* cubic Sc6Zn2ON [Fm-3m]: DFT-r2SCAN real relative permittivity (n² − k²) at 633 nm 5.5, imaginary relative permittivity (2nk) at 633 nm 21
* CsScCl4 [Pbcn]: r²SCAN+rVV10 first-neighbor distance r(Sc–Cl) 2.40 Å, first-neighbor distance r(Cs–Cl) 3.40 Å
* Y3AgAl [Cmcm]: DFT-r2SCAN first-neighbor distance r(Y–Al) 3.12 Å, first-neighbor distance r(Y–Ag) 3.14 Å
* orthorhombic K3Cu3Th2S7 [Cmcm]: DFT-r2SCAN average K Bader charge 0.83 e, average Cu Bader charge 0.44 e, average Th Bader charge 2.31 e, average S Bader charge -1.20 e